DFT results

PBEsol predicts that HfZr2Ir6Pt3 (space group No. 12) has a calculated band gap Eg of 0.00 eV.

LDA gives ZrHfNiSi3 (space group No. 38) (with the lattice vectors of ZrTiNiSi3) a calculated band gap Eg of 0.00 eV.

HSE06 gives Cs3Rb2CuSb2 (space group No. 166) (shear strain of +4.5% between the [0001] and [11-20] directions) a calculated band gap Eg of 1.59 eV.

HISS gives CaFe2Al3 (space group No. 123) (with the lattice vectors of CaRu2Al3) a calculated band gap Eg of 0.00 eV.